band alignment in G0W0 (on r²SCAN's bands) gives the (001) Rb4CaY2HfO8 surface in Cmce an IP (G0W0, most stable surface) of 2.82 eV and a G0W0 electron affinity of -3.25 eV.
r²SCAN+rVV10 predicts that PdCO3 in Pnma has a mass density of 4.70 g cm⁻³, an energy above the convex hull of competing phases of 120 meV per atom and a cohesive energy of the solid of 5.10 eV atom⁻¹.
r2SCAN predicts that Sr4W3S7 in Fm-3m has a volume per atom of 24 Å3/atom.
r²SCAN+rVV10 predicts that NiGa2Se4 in P-3m1 has a sliding energy barrier of 1.40 meV Å⁻².
HSE06, with r²SCAN's spin-orbit correction gives B2AsP in Pmc21 (light: sun, lifetime: 1, gap: HSE06, bands: semilocal) a calculated band gap E_g in the photovoltaic cell of 1.48 eV.
r2SCAN gives ilmenite CdSnO3 in R-3 a magnetic moment per atom of 0.0 μB/atom.
RPBE gives the (0001) UPt3 surface in P63/mmc an E_ads(O) from RPBE of -0.89 eV, a *CO adsorption energy ΔE from RPBE of -0.72 eV and an O adsorption energy minus CO adsorption energy (RPBE) of -0.17 eV.
r2SCAN gives Zr6Sn2C in P21/c a shear modulus of 49 GPa and a modulus of elasticity in tension of 127 GPa.